formula; case; functional; result
intermediate, Si-N cleavage in Si(OH)3-NHSi(OH)3 by H2F3⁻ (aq), SiN_x cluster model; "3 further explicit waters, etchant at 1 mol/L, associative path; at this point: adduct"; B3LYP-D4/C-PCM; "length of the Si–N bond to the leaving group 2.013 Å; interatomic distance between Si and F in the new bond 1.699 Å; angle between the newly formed bond and the leaving-group bond 173 degrees"
third transition state in the aqueous cleavage of the Si-N bond of Si(CH3)(NH2)2-NHSiH3 (a cluster model of SiCN) by HF with HCl; "3 further explicit waters, etchant at 1 mol/L, its parts already together, associative path; at this point: H transfer"; B3LYP-D4/C-PCM; "length of the Si–N bond to the leaving group 1.805 Å; imaginary frequency magnitude 692 cm⁻¹"
the first transition state in the aqueous cleavage of the Si-N bond of Si(NHSiH3)F2-NHSiH3 (a cluster model of silicon nitride) by two HF; "3 further explicit waters, etchant at 1 mol/L, its parts already together, associative path; at this point: Si-F forms and H transfer"; B3LYP-D4/C-PCM; "length of the Si–N bond to the leaving group 1.697 Å; imaginary frequency magnitude 100 cm⁻¹; d(Si–F) of the forming bond 2.442 Å; entering group–reaction centre–leaving group angle 79 degrees"
the fourth transition state in the aqueous cleavage of the Si-N bond of Si(NH2)2(OH)-N(SiH3)2 (a cluster model of silicon nitride) by HF2⁻ with NH4⁺; "3 further explicit waters, etchant at 1 mol/L, its parts already together, associative path; at this point: H transfer"; B3LYP-D4/C-PCM; "length of the Si–N bond to the leaving group 1.843 Å; imaginary frequency magnitude 406 cm⁻¹"
second TS in the cleavage of the Si-N bond of Si(NH2)(OH)2-N(SiH3)2 by HF with H3PO4 in water (cluster model of Si₃N₄); "3 further explicit waters, etchant at 1 mol/L, its parts already together, associative path; at this point: H transfer"; B3LYP-D4/C-PCM; "length of the Si–N bond to the leaving group 1.872 Å; imaginary frequency magnitude 773 cm⁻¹"
second TS in the cleavage of the Si-N bond of Si(NH2)F2-NHSiH3 by HF with HCl in water (cluster model of Si₃N₄); "3 further explicit waters, etchant at 1 mol/L, its parts already together, associative path; at this point: 2 H transfers"; B3LYP-D4/C-PCM; "length of the Si–N bond to the leaving group 1.772 Å; imaginary frequency magnitude 856 cm⁻¹"
reactant complex of the gas-phase protolysis Si(CH3)3(N(CH3)2) + CH3CH2OH → Si(CH3)3(OCH2CH3) + HN(CH3)2; spin multiplicity 1; ωB97X-D3(BJ); "Si–N distance (bond broken in the reaction) 1.75 Å; Mayer bond order of the reaction's scissile Si–N bond 0.96; H–O distance (bond broken in the reaction) 0.98 Å; Mayer bond order of the reaction's scissile H–O bond 0.95; Si-O bond distance (bond that forms during the reaction) 3.75 Å; Mayer bond order of the new Si–O bond made by the reaction 0.00"
homogeneous gas-phase protolytic reaction between SiH3N(CH3)2 and CH3CH(CH3)OH producing SiH3OCH(CH3)2 and HN(CH3)2; -; ωB97X-D3(BJ); "length of the first reactant's silicon–nitrogen bond undergoing reaction 1.72 Å; MBO(Si–N) for the reacting bond in the first reactant 1.11; net charge on the Si atom in reactant 1 by Hirshfeld partitioning 0.34 e; reacting H-O bond distance in reactant 2 0.96 Å; Mayer bond order in reactant 2 of the H–O bond involved in the reaction 0.98"